First-principles data

Q: What does DFT-r2SCAN give for rhombohedral AuScO in R-3m, No. 166?
A: The magnetic moment per atom is 0.00 μB/atom.

Task: estimate the HSE06+D3 result for CdTe in Pa-3.
Answer: magnetic moment per atom 0.00 μB/atom

Task: estimate the DFT-r2SCAN result for triclinic Tc4Os3Al in P-1, No. 2.
Answer: magnetic moment per atom 0.00 μB/atom

Task: estimate the r2SCAN+U result for rhombohedral MgMnFe4O8 in R3m, No. 160.
Answer: magnetic moment per atom 0.00 μB/atom

Task: estimate the DFT-r2SCAN result for rhombohedral Ge3WN6 in R-3m, No. 166.
Answer: magnetic moment per atom 0.00 μB/atom

Q: What does DFT-r2SCAN give for tetragonal MnInAl2 in P4/nmm, No. 129?
A: The magnetic moment per atom is 0.07 μB/atom.

Q: What does r2SCAN+U give for CuFeRu2O6 in C2/m (remark: the magnetic order is undecided)?
A: The magnetic moment per atom is 0.20 μB/atom.

Task: estimate the r2SCANh result for α-NbO2 in I41/a.
Answer: magnetic moment per atom 0.00 μB/atom

Task: estimate the DFT-r2SCAN result for orthorhombic Ca2MoCu in Cmcm, No. 63 (remark: the magnetic order is undecided).
Answer: magnetic moment per atom 0.01 μB/atom

Q: What does r2SCAN+rVV10 give for monoclinic SnSb2Se3S in Pm, No. 6?
A: The magnetic moment per atom is 0.00 μB/atom.

Q: What does DFT-r2SCAN give for monoclinic thorium monocarbide in C2/m, No. 12?
A: The magnetic moment per atom is 0.08 μB/atom.

Q: What does DFT-r2SCAN give for orthorhombic MoB2O6 in Pmn21, No. 31?
A: The magnetic moment per atom is 0.00 μB/atom.